formula; space group; system; theory; remark; electron work function [eV]
Ti-Nb-Pt compound Ti4Nb3Pt2; -; (10-10)-cut slab, thickness: approx. 8 Å, indexing: ordered cell; hybrid DFT (HSE06); doubtful: this k-mesh is coarse for a metal; 3.8
Sc-Pd-In compound Sc4PdIn3; -; (110)-cut slab, thickness: approx. 9 Å, indexing: ordered cell, substitution: Al for outermost In; hybrid DFT (HSE06); -; 3.7
AsNZr2; P4/mmm; (110) surface, film thickness 5.0 Å; DFT-PBEsol; -; 3.8
HNaSb2Sr3; Immm; (100) surface, film thickness 11.8 Å; DFT (LDA); -; 2.5